Simulation summary

formula	space group	system	method	remark	calculated band gap [eV]	measured
Zr2HfPb3Se9	P3m1, #156	pressure: 4 GPa	optB88-vdW	doubtful: the gap is so narrow that the bands may be crossed or inverted	0.14	-
SeS	P1	P1 order with 33% unlike pairs	PBE+D3(BJ)	-	1.06	-
SnRuCa2O6	I4/m, #87	-	PBEsol	-	0.00	-
GaAs	-	pressure: 4 GPa	PBEsol0	-	1.73	GaAs (F-43m) at ambient pressure: band gap = 1.4 eV (300 K)